First-principles data

According to hybrid DFT (HSE06), O2 S1 Sc1 Y1 [P2_1/m] has a calculated electronic band gap of 4.0 eV.
At the DFT (r2SCAN) level, Bi1 Ge3 Sr2 Zn4 [P-4m2] shows a calculated electronic band gap of 0.0 eV.
At the hybrid DFT (HSE06) level, SrCaZr2O6 [Cmmm] shows a calculated electronic band gap of 4.8 eV.
At the hybrid DFT (HSE06) level, LiTlHgF4 [P21/m] shows a calculated electronic band gap of 3.5 eV.
At the r2SCAN+rVV10 level, C15H18Cl2O3 [P-1] shows a calculated electronic band gap of 4.3 eV.
According to r2SCAN+rVV10, MFM-300(In) (C16H8In2O10) has a calculated electronic band gap of 3.7 eV.
According to hybrid DFT (HSE06), Cl10 La6 Os1 [P-1] has a calculated electronic band gap of 0.6 eV.
At the hybrid DFT (HSE06) level, At1 Ni1 O6 Pb1 [P312] shows a calculated electronic band gap of 0.1 eV.
According to DFT (r2SCAN), U2Mo [Fmmm] has a calculated electronic band gap of 0.0 eV.
At the r2SCAN+rVV10 level, C13H12N4O [P2_1] shows a calculated electronic band gap of 3.7 eV.
At the DFT (r2SCAN) level, Al1 Ir2 Sr1 Ti1 [I-4m2] shows a calculated electronic band gap of 0.0 eV.
At the r2SCAN+U+rVV10 level, Cr1 Cs2 I4 [I4/mmm] shows a calculated electronic band gap of 0.0 eV.
At the hybrid DFT (HSE06) level, ordered Cs0.6Li0.4Br [Imm2] shows a calculated electronic band gap of 5.6 eV.
According to DFT (r2SCAN), Nb6Zn6N [Fd-3m] has a calculated electronic band gap of 0.0 eV.
According to hybrid DFT (HSE06), K1 O6 S1 V1 [P2_12_12_1] has a calculated electronic band gap of 3.3 eV.
At the hybrid DFT (HSE06) level, C10H18N2O6 [P2_1] shows a calculated electronic band gap of 4.3 eV.
At the GW (G0W0 from r2SCAN) level, Ge1 Pd1 S3 [C2/m] shows a calculated electronic band gap of 2.3 eV.
At the hybrid DFT (HSE06) level, Br6 Cs2 Cu2 Pd1 [C2/m] shows a calculated electronic band gap of 1.6 eV.
According to DFT (r2SCAN), Ni4 P16 V1 [C2/c] has a calculated electronic band gap of 0.0 eV.
According to DFT (r2SCAN), NaLa(NH2)4 [Cc] has a calculated electronic band gap of 3.2 eV.
According to hybrid DFT (HSE06), Cu1 In1 Se3 Ti1 [P2_1/m] has a calculated electronic band gap of 0.3 eV.
According to hybrid DFT (HSE06), ordered Cd0.5Zn0.5S [Pna2_1] has a calculated electronic band gap of 2.7 eV.
According to hybrid DFT (HSE06), Fr1 Sb1 Tl1 [C2/m] has a calculated electronic band gap of 0.6 eV.
According to hybrid DFT (HSE06), BaAgCmTe3 [Cmcm] has a calculated electronic band gap of 1.4 eV.
According to hybrid DFT (HSE06), Br6 Cs2 Ge1 Mg1 [Fm-3m] has a calculated electronic band gap of 3.1 eV.
According to hybrid DFT (HSE06), Rh1 Ru1 Sb1 Zn1 [F-43m] has a calculated electronic band gap of 0.0 eV.
At the r2SCAN+U level, Cu3Co4O12 [Im-3] shows a calculated electronic band gap of 0.0 eV.
At the DFT (r2SCAN) level, CeNi4Al [Cmmm] shows a calculated electronic band gap of 0.0 eV.
According to hybrid DFT (HSE06), AgBrCl2 [R-3m] has a calculated electronic band gap of 1.7 eV.
According to r2SCAN+rVV10, Ac2 Na3 S6 Tb1 [C2/m] (remark: 4f levels left out) has a calculated electronic band gap of 2.9 eV.
At the hybrid DFT (HSE06) level, Na2CuF4 [P21/c] shows a calculated electronic band gap of 5.4 eV.
At the r2SCAN+rVV10 level, Pt(NH3)2(NO2)2 [C2/m] shows a calculated electronic band gap of 2.6 eV.